K2NiCl5 (#107), with the lattice vectors of Rb2NiCl5
functional: mBJ
maximum site-projected spin moment: 1.181 μ_B

C6H15Cl3CuN2O (#33), external pressure of 1 GPa
functional: HSE06+D3(BJ)
maximum site-projected spin moment: 0.691 μ_B

DyCsSe2 (R-3m)
functional: PBEsol+U+SOC
maximum site-projected spin moment: 4.852 μ_B
largest absolute orbital contribution to an atom's magnetic moment: 1.122 μ_B

La6IrO12 (#148), under biaxial strain of +3% in the (0001) plane
functional: hybrid DFT (HSE06)
maximum site-projected spin moment: 1.747 μ_B
median energy of optical transitions: 8.255 eV